Calculated properties

amorphous InGaZnO4 of low density (4.75 g/cm³), O atom (bonded to 1 In and 3 Zn at 1.96 to 2.15 Å), defect-free, quenched sample 6 by r2SCAN (remark: such values missed their lab check; a learned potential made the glass) → ¹⁷O quadrupolar coupling constant C_Q -1.73 MHz, electric field gradient asymmetry parameter 0.41
α-quartz silicon(IV) oxide, O-site vacancy adjacent to a Si-site vacancy (V(O)–V(Si)), net spin 1 μB at charge +1 and 0 μB at charge 0 by HISS (remark: one charge is never the lowest (negative U)) → ΔQ (+1/0) 3.46 amu^½ Å, largest shift in atomic position between the relaxed +1 and 0 charge states 0.26 angstrom